crystal & space group & case & method & result \\
\hline
TiTa$_3$O$_6$ & R-3 & T/K = 300 & r²SCAN+U & a-axis phonon thermal conductivity κ$_{ph}$ 10 W/(m K); phonon thermal conductivity along b 10 W/(m K); lattice thermal conductivity along [001] 13 W/(m K) \\
YSc$_3$(BO$_3$)$_4$ & P-1 & T/K = 300 & r²SCAN & κ$_L$ 7.4 W/(m K); lattice contribution to thermal conductivity in the isotopically pure limit 7.5 W/(m K); lattice thermal conductivity at a crystallite size of 100 nm 5.5 W/(m K); thermal diffusivity of the lattice 3.0 mm²/s; volumetric specific heat at constant volume 2.51 MJ/(m³ K); heat-capacity-weighted anharmonic phonon linewidth as a percentage of frequency 1.6 \\
monoclinic neodymium aluminium borate & C2/c & T/K = 600 & r²SCAN & κ$_L$ 4.2 W/(m K); lattice contribution to thermal conductivity in the isotopically pure limit 4.3 W/(m K); lattice thermal conductivity at a crystallite size of 100 nm 3.8 W/(m K); thermal diffusivity of the lattice 1.1 mm²/s; volumetric specific heat at constant volume 3.73 MJ/(m³ K); heat-capacity-weighted anharmonic phonon linewidth as a percentage of frequency 2.4 \\
K$_2$CuTaSe$_4$ & Fddd & T/K = 300 & r²SCAN+rVV10 & a-axis phonon thermal conductivity κ$_{ph}$ 1.1 W/(m K); phonon thermal conductivity along b 0.50 W/(m K); lattice thermal conductivity along [001] 0.34 W/(m K) \\